Simulation summary

Within LDA, Pb₃S₂Se₂Sn₅Te₄ (space group I4mm) (remark: doubtful: it includes the strain energy of another functional's geometry) is found to have an energy of mixing from Pb4SSeTe2 and Sn4SSeTe2 in the P4mm structure of -3.198 meV/atom.